First-principles data

GGA-PBEsol run on α-cristobalite SiO₂(101) with a single-silanol density of 4.9 nm⁻², band of the bend of OH bonded to Si (the higher in wavenumber of 2 such; one mode per cell) at the reacting site after the step Ge-O-H* + Hf(NMe2)4 → Ge-O-Hf(NMe2)3* + HNMe2 (earlier: GeCl4 binds at O-H and loses Cl as HCl, then H2O replaces the grafted group's Cl with OH, releasing HCl (three times)), slab model with a cell area of 1.6 nm² (remark: such values missed their lab check in r2SCAN+rVV10; the product may have lower forms) finished: harmonic vibrational frequency = 1111 1/cm